Calculated properties

[rev-vdW-DF2] 2H-WSe2 in P63/mmc, -1.5% biaxial strain in the (0001) plane: strain energy per atom = 6.752 meV atom⁻¹, average in-plane normal stress (+ tensile, − compressive) = -3.523 GPa
[rev-vdW-DF2] WS₂, sheet, +3% biaxial strain in its plane: strain energy per atom = 24.78 meV atom⁻¹, mean normal membrane stress (tension positive) = 3.833 N/m
[PBEsol] Ca3AsSb in Pm-3m, +1.2% uniaxial strain along [110]: strain energy per atom = 0.671 meV atom⁻¹, uniaxial stress σ (positive in tension) = 0.598 GPa
[PET-OMat-S (machine-learned potential)] ordered AlP₀.₅As₀.₅ in #160, +1.5% biaxial strain in the (0001) plane: strain energy per atom = 5.058 meV atom⁻¹, average in-plane normal stress (+ tensile, − compressive) = 2.381 GPa
[LDA] PbCd₃Se₄ in #8, +2.4% biaxial strain in the (100) plane, other dimensions held (remark: doubtful): strain energy per atom = 8.378 meV atom⁻¹
[PET-OMat-S+D3(BJ) (machine-learned potential)] ordered SnS₁.₅Se₀.₅ in #11, -0.75% biaxial strain in the (001) plane: strain energy per atom = 1.174 meV atom⁻¹, average in-plane normal stress (+ tensile, − compressive) = -1.087 GPa
[rigid-ion Morse (force field)] Sr₂TiSnO₆ in #87, +3% uniaxial strain along [001], other dimensions held (remark: doubtful): strain energy per atom = 8.486 meV atom⁻¹, uniaxial stress σ (positive in tension) = 6.730 GPa
[PBE] LuBiAl₂O₆ in #146, +2.4% biaxial strain in the (0001) plane, other dimensions held (remark: doubtful): strain energy per atom = 16.15 meV atom⁻¹
[PBEsol+D3] ordered AlP₀.₅Sb₀.₅ in #156, -1.5% uniaxial strain along [11-20]: strain energy per atom = 1.793 meV atom⁻¹, uniaxial stress σ (positive in tension) = -1.470 GPa
[PBE] ordered Si₀.₅Ge₀.₅ in #187, +1.6% biaxial strain in the (0001) plane: strain energy per atom = 6.488 meV atom⁻¹, average in-plane normal stress (+ tensile, − compressive) = 2.854 GPa
[PBE] InAlPAs in #25, -1.2% biaxial strain in the (001) plane: strain energy per atom = 2.187 meV atom⁻¹, average in-plane normal stress (+ tensile, − compressive) = -1.190 GPa
[PET-OMat-S (machine-learned potential)] Nb₄V₂C₃N₃ in #156, +2% biaxial strain in the (11-20) plane: strain energy per atom = 10.22 meV atom⁻¹, average in-plane normal stress (+ tensile, − compressive) = 7.136 GPa
[SevenNet-0 (machine-learned potential)] InGaPSb in #6, +0.75% biaxial strain in the (001) plane: strain energy per atom = 0.683 meV atom⁻¹, average in-plane normal stress (+ tensile, − compressive) = 0.518 GPa
[non-SCC DFTB (tight binding)] SiO2 in P6222, -1% uniaxial strain along [11-20]: strain energy per atom = 0.499 meV atom⁻¹, uniaxial stress σ (positive in tension) = -1.220 GPa
[EAM (force field)] Co3Pd5Ni2 in P3m1, +3% uniaxial strain along [11-20]: strain energy per atom = 4.890 meV atom⁻¹, uniaxial stress σ (positive in tension) = 3.675 GPa
[PBE] ordered Hf₀.₅Zr₀.₅O₂ in #7, +1% uniaxial strain along [100]: strain energy per atom = 0.849 meV atom⁻¹, uniaxial stress σ (positive in tension) = 2.288 GPa
[GFN1-xTB (tight binding)] InAl₃P₂As₂ in #160, -0.75% biaxial strain in the (0001) plane: strain energy per atom = 1.054 meV atom⁻¹, average in-plane normal stress (+ tensile, − compressive) = -0.996 GPa
[PBE] Pt₂NCl in #115, -1.6% biaxial strain in the (001) plane (remark: doubtful): strain energy per atom = 4.037 meV atom⁻¹
[PBE] CoWP in #62, +1% biaxial strain in the (001) plane: strain energy per atom = 3.362 meV atom⁻¹, average in-plane normal stress (+ tensile, − compressive) = 4.347 GPa
[PBEsol] zinc-blende GaN, +2.4% biaxial strain in the (001) plane: strain energy per atom = 9.858 meV atom⁻¹, average in-plane normal stress (+ tensile, − compressive) = 5.714 GPa
[PET-MAD-S 1.6 (machine-learned potential)] In₂GaAlSb₄ in #25, -1.5% uniaxial strain along [010]: strain energy per atom = 1.411 meV atom⁻¹, uniaxial stress σ (positive in tension) = -0.928 GPa
[PET-OMat-S (machine-learned potential)] ilmenite-type MnSnO₃, -1.5% biaxial strain in the (0001) plane: strain energy per atom = 5.254 meV atom⁻¹, average in-plane normal stress (+ tensile, − compressive) = -4.480 GPa
[PBE+D3(BJ)] Zn₂PCl in #156, -0.75% biaxial strain in the (0001) plane: strain energy per atom = 1.565 meV atom⁻¹, average in-plane normal stress (+ tensile, − compressive) = -1.127 GPa
[PET-OMat-S (machine-learned potential)] ordered Hf₀.₄Ti₀.₆N in #12, +1.5% uniaxial strain along [001]: strain energy per atom = 2.348 meV atom⁻¹, uniaxial stress σ (positive in tension) = 4.728 GPa
[PBEsol] Nb2O5 in Pmm2, +1.6% biaxial strain in the (010) plane, other dimensions held (remark: doubtful): strain energy per atom = 9.671 meV atom⁻¹
[MACE-MPA-0 (machine-learned potential)] MgZnSiO₄ in #74, +2.4% uniaxial strain along [010]: strain energy per atom = 3.409 meV atom⁻¹, uniaxial stress σ (positive in tension) = 4.534 GPa
[PBEsol+U] Ba₂TiSnO₆ in #38, +1.6% uniaxial strain along [001]: strain energy per atom = 2.186 meV atom⁻¹, uniaxial stress σ (positive in tension) = 3.175 GPa
[SevenNet-0 (machine-learned potential)] ordered In₀.₅Al₀.₅Sb in #156, +2.4% biaxial strain in the (0001) plane: strain energy per atom = 7.913 meV atom⁻¹, average in-plane normal stress (+ tensile, − compressive) = 1.604 GPa
[SevenNet-l3i5 (machine-learned potential)] CoFe in #65, +0.75% uniaxial strain along [001]: strain energy per atom = 0.120 meV atom⁻¹, uniaxial stress σ (positive in tension) = 0.514 GPa
[PET-OMAD-S (machine-learned potential)] Pt₂CuAl in #123, +3% uniaxial strain along [110], other dimensions held: strain energy per atom = 11.35 meV atom⁻¹, uniaxial stress σ (positive in tension) = 8.434 GPa
[PET-MAD-S 1.6 (machine-learned potential)] HgZn₂S₃ in #156, +1% biaxial strain in the (0001) plane: strain energy per atom = 1.572 meV atom⁻¹, average in-plane normal stress (+ tensile, − compressive) = 1.142 GPa
[MACE-MPA-0 (machine-learned potential)] AlB2-type HfB2 in P6/mmm, +0.8% biaxial strain in the (0001) plane: strain energy per atom = 2.149 meV atom⁻¹, average in-plane normal stress (+ tensile, − compressive) = 4.302 GPa